First-principles data

TPSS predicts that SnSiO4 (P21/c, No. 14) (-1% [100] uniaxial strain) has a mean electron effective mass of 0.28 m_e.
DFT-PBEsol predicts that CdHgZn6S8 (P3m1, No. 156) (strained +2.25% in shear between [11-20] and [1-100]) has a mean electron effective mass of 0.16 m_e.
DFT (LDA) predicts that SrPbTi2O6 (P4/mmm) (-3% biaxial strain in the (001) plane, other dimensions held) (remark: doubtful) has a mean electron effective mass of 0.57 m_e.
AM05 predicts that Cs2SrV4O12 (P4/mmm) has a mean electron effective mass of 2.29 m_e.
RPBE gives CdHgCl4 (C2/m, No. 12) a mean electron effective mass of 0.45 m_e.
DFT-r2SCAN predicts that BaSrZr2O6 (Cmmm, No. 65) has a mean electron effective mass of 0.53 m_e.
DFT-PBE gives Cu2InGaO4 (Pmma, No. 51) (+4.5% [001] uniaxial strain) (remark: doubtful: the gap is so narrow that the bands may be inverted) a mean electron effective mass of 0.46 m_e.
DFT-PBE gives Pb2HfSnO6 (I4mm, No. 107) a mean electron effective mass of 0.32 m_e.
DFT-r2SCAN predicts that Cs2S3 (Cmc21, No. 36) (strained +1.8% in shear between [010] and [001]) has a mean electron effective mass of 0.68 m_e.
DFT-PBE gives Ge3Si3N8 (C2) (+1.2% biaxial strain in the (010) plane) a mean electron effective mass of 0.33 m_e.
DFT-PBEsol gives ZrS2 (I-42d, No. 122) a mean electron effective mass of 0.94 m_e.
DFT-PBE predicts that Na2La2Si3O10 (I4/mmm, No. 139) has a mean electron effective mass of 0.43 m_e.
TPSS predicts that Pb2TiSnO6 (Amm2, No. 38) (strained +1.2% in shear between [010] and [001]) (remark: doubtful: the cells may differ in a second way, such as a distortion that only some of them made, so their differences needn't come from the stated change) has a mean electron effective mass of 0.35 m_e.
PW91 gives Ga3AlP3As (R3m, No. 160) (-3% equibiaxial strain in (11-20)) a mean electron effective mass of 0.36 m_e.
DFT-r2SCAN predicts that Al3B5N8 (Pmm2) has a mean electron effective mass of 0.63 m_e.
DFT-r2SCAN gives W2Mo2SSe7 (P3m1) (-2.4% biaxial strain in the (0001) plane) a mean electron effective mass of 0.52 m_e.
DFT (LDA) gives Sn3S4Se2 (P-3m1, No. 164) (-0.75% equibiaxial strain in (0001)) a mean electron effective mass of 0.32 m_e.
DFT (LDA) predicts that Ga2AlSbAs2 (Cm, No. 8) has a mean electron effective mass of 0.05 m_e.
DFT-PBEsol predicts that CdHgZn2S4 (P3m1, No. 156) (+1% equibiaxial strain in (0001)) has a mean electron effective mass of 0.10 m_e.
DFT-PBEsol predicts that yavapaiite-type BaGeP2O8 (-3% [100] uniaxial strain, lateral dimensions fixed) has a mean electron effective mass of 0.62 m_e.
DFT (LDA) gives SnGe2S3 (P3m1, No. 156) (remark: doubtful: the gap is so narrow that the bands may be inverted) a mean electron effective mass of 0.09 m_e.
SCAN predicts that Sn5MgO6 (P4mm, No. 99) has a mean electron effective mass of 0.37 m_e.
DFT-PBEsol gives Mn2HfTiO6 (R3, No. 146) a mean electron effective mass of 2.12 m_e.
DFT-PBEsol predicts that Ba2ZrTiO6 (P4/mmm, No. 123) (strained +2.25% in shear between [001] and [100]) has a mean electron effective mass of 0.59 m_e.